Calculated properties

We ran N12 on ZrPo (P63/mmc) and found that its formation energy is -0.27 eV/atom. We ran vdW-DF2 on CaCuFeP2 (I-4m2) (remark: not the ground state; doubtful: it relaxed to a cell whose proportions differ from the given one's by over 8%) and found that its density of states within about 0.2 eV of the Fermi level is 0.576 states/eV per atom, its spin polarisation near the Fermi level is -25.43 % and its largest spin moment on one atom is 2.090 μB. When ZrMoSi2C4 (P3m1) is calculated with MACE-MPA-0 (machine-learned potential) (remark: doubtful: it relaxed to a cell whose proportions differ from the given one's by over 8%), the formation energy is 0.12 eV/atom. We ran r²SCAN+D4 on C14H12O8S4 (P-1) and found that its mean electron effective mass is 3.21 m_e.